Simulation summary

Li3Mn4N4 (#121); r²SCAN; mean atomic volume 10 Å^3/atom
K2CoO3 (#63); r²SCAN; mean atomic volume 15 Å^3/atom
Ba3RhAs3 (#67); r²SCAN; mean atomic volume 33 Å^3/atom
MnGeO4 (#109); HSE06; mean atomic volume 9 Å^3/atom
BiPaCl8 (#62); rev-vdW-DF2; mean atomic volume 32 Å^3/atom
Sc5C2 (#88); r²SCAN; mean atomic volume 19 Å^3/atom
Mo2CoNiPt3 (#11); r²SCAN; mean atomic volume 14 Å^3/atom
PdSc2O4 (#14); r²SCAN; mean atomic volume 12 Å^3/atom
MgHgS2 (Pna21); r2SCAN+rVV10; mean atomic volume 24 Å^3/atom
YTa3N6 (#63); r²SCAN; mean atomic volume 12 Å^3/atom
Ti2WO7 (#1); r2SCAN+rVV10; mean atomic volume 12 Å^3/atom
AgGaSiO5 (#15); r²SCAN; mean atomic volume 14 Å^3/atom